Computed values

DD-r²SCANH run on InScS3 (P21/m, no. 11), on the lattice of ScInSe3 finished: calculated band gap = 3.3 eV
r²SCAN run on Nb2WSi6 (C222), on the lattice of V2WSi6 finished: mean distance to the nearest neighbour = 2.481 Å, mean distance from the Nb site to its 10 nearest neighbours = 2.591 Å
r²SCAN run on ScPd2Ag (P4/mmm) (remark: without LO-TO splitting) finished: highest zone-center phonon = 211 cm-1
PET-OMat-S (machine-learned potential) run on GaRu2Sc3 (P4/mmm, no. 123) finished: shear modulus (Hill average) = 51.23 GPa, Young's modulus (Hill average) = 133.2 GPa, elastic constant C11 = 193.1 GPa, elastic constant C12 = 68.67 GPa, elastic constant C13 = 80.39 GPa, elastic constant C33 = 154.3 GPa
MACE-MPA-0 (machine-learned potential) run on YPt5As (P4/mmm) (remark: without LO-TO splitting) finished: highest zone-center phonon = 205 cm-1
HSEsol run on CaMgNi4 (F-43m) finished: volume = 14 Å³/atom
HSE run on GaPt2Y3 (P4/mmm, no. 123) finished: elastic constant C33 = 155.0 GPa, elastic constant C44 = 41.35 GPa, Poisson's ratio (Hill average) = 0.312, longitudinal speed of sound in a polycrystal = 4.004 km/s, transverse speed of sound in a polycrystal = 2.093 km/s, elastic Debye temperature = 249.2 K
r²SCAN+D3(BJ) run on tetradymite-type Bi2Te2Se (R-3m, no. 166), -1.5% uniaxial strain along [1-100] finished: volume = 33 Å³/atom
PET-OMat-S (machine-learned potential) run on Sc3K3Se2STe3 (Cm, no. 8), -0.8% uniaxial strain along [100] finished: volume = 29 Å³/atom
HSE run on Ta3Nb3As3Sb2P (C2), at 4 GPa finished: volume = 18 Å³/atom
WC run on AlInP2 (P3m1, no. 156), at 1 GPa finished: calculated smallest direct gap = 1.534 eV [measured: Al0.5In0.5P (alloy, F-43m): smallest direct gap 2.61 eV (film, 6e+17 carriers per cm³, p-type cladding layer in laser structure, photoreflectance)]
rMS-RPBEl run on CaGeO2S (P4mm, no. 99) finished: formation energy = -1.7 eV/atom
mBEEF run on RuCrTa2N2 (P4mm, no. 99) finished: density of states within about 0.4 eV of the Fermi level = 0.538 states/eV per atom, energy of mixing from TaCrN and TaRuN in the P4/nmm structure = 8.932 meV/atom
GGA-PBEsol run on AgCu5O2 (Cm, no. 8) finished: elastic Debye temperature = 258.5 K
vdW-DF2 run on KBeAs (P-6m2) finished: lowest optical phonon at the zone centre (negative if imaginary) = 101.3 cm⁻¹
GGA-PBEsol run on Co3Fe2Si (P-3m1, no. 164) finished: lowest optical phonon at the zone centre (negative if imaginary) = 175.3 cm⁻¹
r²SCAN run on Pb2GeSi7 (Imm2, no. 44) finished: calculated band gap = 0.0 eV
MACE-MPA-0 (machine-learned potential) run on ZnPdY2O6 (R-3, no. 148) finished: formation energy = -2.3 eV/atom
HSE run on Zn2SeTe (I-42d, no. 122) (remark: doubtful: it includes the strain energy of another functional's geometry) finished: energy relative to the P3m1 structure = -19.11 meV/atom
r²SCAN run on Cd2SeTe (I-42d, no. 122) finished: volume = 32 Å³/atom
HSE run on Li2ZnSnSe2Te2 (C2) finished: calculated band gap = 1.7 eV
r²SCAN run on SnAgLi2 (F-43m, no. 216) (remark: without LO-TO splitting) finished: highest zone-center phonon = 332 cm-1
r²SCAN run on MgWCl6 (R-3) finished: elastic constant C33 = 72.00 GPa, elastic constant C44 = 26.34 GPa, Poisson's ratio (Hill average) = 0.215, longitudinal speed of sound in a polycrystal = 3.981 km/s, transverse speed of sound in a polycrystal = 2.398 km/s, elastic Debye temperature = 279.2 K
SevenNet-l3i5 (machine-learned potential) run on In3AlAs2Sb2 (Cmm2), -0.5% uniaxial strain along [010] finished: energy relative to the unstrained cell = 0.133 meV/atom, uniaxial stress, positive in tension = -0.272 GPa